Calculated properties

Q: What does harmonic transition-state theory on optB88-vdW//rev-vdW-DF2 give for H2O* → OH* + H* on acac-precovered Rh(211) (1.7 acac/nm²) (1.78 nm² cell, acac: acetylacetonate) (remark: the same calculation in rev-vdW-DF2 missed its lab check on clean surfaces' barriers)?
A: The decadic logarithm of the forward rate coefficient in s⁻¹ at 200 °C is 5.2, the decadic logarithm of the forward rate coefficient in s⁻¹ at 300 °C is 6.6, the decadic logarithm of the forward rate coefficient in s⁻¹ at 400 °C is 7.5 and the log10 of the reverse rate coefficient in s⁻¹ per surface site at 300 °C, for unit coverages of the reacting species is 3.6.

Q: What does harmonic transition-state theory on r²SCAN+rVV10//rev-vdW-DF2 give for the reaction AlH(CH3)2* → AlH(CH3)* + CH3* on Al/Ni-terminated NiAl(110) precovered with 2.4 dmap per nm² (1.64 nm² cell, dmap: 1-dimethylamino-2-propoxide) (remark: the same calculation in rev-vdW-DF2 missed its lab check on clean surfaces' barriers; the layer rearranges into a higher form than its reference, and a lower one may exist; an adsorbed state may be short-lived; the layer has a lower arrangement that the search missed)?
A: The decadic logarithm of the forward rate coefficient in s⁻¹ at 200 °C is 4.0, the decadic logarithm of the forward rate coefficient in s⁻¹ at 300 °C is 5.5 and the decadic logarithm of the forward rate coefficient in s⁻¹ at 400 °C is 6.6.

Q: What does harmonic transition-state theory on r²SCAN+rVV10//rev-vdW-DF2 give for the reaction Ni(tmeda)Cl2* → Ni(CH3N(CH2)CH2CH2N(CH3)CH3)Cl2* + H* on Ni/Si-terminated NiSi(111) precovered with 3.9 I per nm² (1.54 nm² cell, tmeda: tetramethylethylenediamine) (remark: the same calculation in rev-vdW-DF2 missed its lab check on clean surfaces' barriers; the barrier may be too high, as the path starts above the reactants' lowest state; the barrier may be too low, as DFT didn't follow the whole path; may be too fast, as any rise to the separated fragments isn't counted; may be bound too weakly, as this method favours another spin)?
A: The decadic logarithm of the forward rate coefficient in s⁻¹ at 200 °C is -7.3, the decadic logarithm of the forward rate coefficient in s⁻¹ at 300 °C is -3.7 and the decadic logarithm of the forward rate coefficient in s⁻¹ at 400 °C is -1.1.

Task: estimate the harmonic transition-state theory on r²SCAN+rVV10//rev-vdW-DF2 result for the dissociation of adsorbed Al(CH3)2F into adsorbed Al(CH3)F and CH3 on the Al-terminated Ni2Al3(10-11) surface (remark: the same calculation in rev-vdW-DF2 missed its lab check on barriers).
Answer: decadic logarithm of the forward rate coefficient in s⁻¹ at 200 °C 10.1, decadic logarithm of the forward rate coefficient in s⁻¹ at 300 °C 10.4, decadic logarithm of the forward rate coefficient in s⁻¹ at 400 °C 10.7, log10 of the reverse rate coefficient in s⁻¹ per surface site at 300 °C, for unit coverages of the reacting species 7.8 and log10 of the reactive uptake coefficient per gas-surface collision at T = 300 °C 0.0